Crystal, Case, Theory, Result
gaseous ZnCl(dmp), dmp: 3-dimethylaminopropyl, PBE0-D3(BJ), r(Zn-Cl) between the central atom and the ligand 2.134 Å; r(Zn-C) between the central atom and the ligand 1.952 Å; r(Zn-N) between the central atom and the ligand 2.231 Å; intrinsic atomic orbital charge on the central Zn 1.26 e; central-atom Zn charge from Bader charge analysis 0.96 e
gaseous ZnCl(hmds)⁻, "doublet, anion of: (bis(trimethylsilyl)amido)chlorozinc", ωB97X-D3(BJ), R_Zn–Cl 2.303 Å; R_Zn–N 1.972 Å; Cl-Zn-N bond angle 113 degrees
gaseous ZnCl(NEtMe), name: chloro(ethylmethylamido)zinc, ωB97X-D3(BJ), R_Zn–Cl 2.095 Å; R_Zn–N 1.805 Å; Cl-Zn-N bond angle 179 degrees
"post-reactive complex for MoO₂Cl₂ + Zn(C₂H₅)₂ → MoO₂(C₂H₅)Cl + Zn(C₂H₅)Cl (ligand exchange, gas phase)", singlet state, ωB97X-D3(BJ), Zn-Cl internuclear distance for the bond formed in going from reactants to products 2.23 Å; Zn-Cl Mayer bond order (bond formed by the reaction) 0.66
gaseous ZnCl(OEt)⁻, "doublet, anion of: chloro(ethoxo)zinc", ωB97X-D3(BJ), R_Zn–Cl 2.306 Å; R_Zn–O 1.897 Å; Cl-Zn-O bond angle 114 degrees
activated complex through which SiH₂Cl₂ and Zn(C₂H₅)₂ exchange ligands in the gas phase to form SiH₂ClCH₂CH₃ and Zn(C₂H₅)Cl, singlet pathway, ωB97X-D3(BJ), length of the forming Zn–Cl bond 2.59 Å; Mayer bond order (MBO) of the Zn–Cl bond being formed 0.26